First-principles data

a-InGaZnO4 with 6.9 OH/nm², reaction O-AlMe2* + H2O → O-AlMe(OH)* + CH4 (co-reactant's ligand exchange; following O-H* + AlMe3 → O-AlMe2* + CH4; the grafted Al is bonded to one O and one OH of the surface), 1.16 nm² surface cell by r2SCAN+rVV10 (remark: one patch of a glass that a learned potential made; other bonds change too) => Bader charge of the reacting Al atom at the transition state 2.49 e, Bader charge of the reacting C atom at the transition state -0.64 e